DFT results

## non-crystalline In0.48Zn0.4Si0.12O1.36
r2SCAN meta-GGA results
remark: a learned potential made the glass
ε(0): 14.025

## non-crystalline aluminum silicon oxynitride (Si/(Al+Si) = 0.45, N/(N+O) = 0.06)
r2SCAN meta-GGA results
remark: a learned potential made the glass
ε(0): 6.072

## non-crystalline Al0.37Sr0.3B0.27Si0.06O1.38
r2SCAN meta-GGA results
remark: a learned potential made the glass
ε(0): 8.287

## non-crystalline Zn0.5Ge0.26Sn0.24O1.5
r2SCAN meta-GGA results
remark: a learned potential made the glass
ε(0): 11.731

## non-crystalline Si0.1As0.05Te0.5S0.35
r2SCAN+rVV10 results
remark: a learned potential made the glass; the alloy has partly unmixed
static permittivity εs: 23.8

## amorphous Al76Ca13Si11 oxide
r2SCAN meta-GGA results
remark: a learned potential made the glass
ε(0): 8.438

## non-crystalline Sn0.5In0.3Ge0.2O1.85
r2SCAN meta-GGA results
remark: a learned potential made the glass
ε(0): 14.347

## amorphous Sb30Ge7Se56S7
r2SCAN meta-GGA results
remark: a learned potential made the glass
ε(0): 23.801

## non-crystalline Ge0.42As0.2S0.38
r2SCAN meta-GGA results
remark: a learned potential made the glass
ε(0): 15.856

## non-crystalline Zn0.64Sn0.26Ga0.1O1.31
r2SCAN meta-GGA results
remark: a learned potential made the glass
ε(0): 14.956

## non-crystalline Sb0.33Te0.52Se0.15
r2SCAN meta-GGA results
remark: a learned potential made the glass
ε(0): 41.885

## non-crystalline Al0.35Ti0.35Ta0.3O1.975
r2SCAN meta-GGA results
remark: a learned potential made the glass
ε(0): 18.371